According to SCAN, cubic BiIn₂ in Fm-3m, no. 225 has a DOS near EF (about ±0.2 eV) of 0.715 states/eV per atom.
At the rVV10 level, C8H18N2S4 in C2/m shows a V/N of 10.8 Å^3/atom.
According to HSE, GeSe2 in Fdd2 has a theoretical band gap Eg of 2.55 eV. When GeSe2 (amorphous) is measured, the optical gap is 2.2 eV (optical absorption).
According to MACE-MPA-0 (machine-learned potential), LiGaSnSe4 in I-4 has a bulk modulus B of 21 GPa.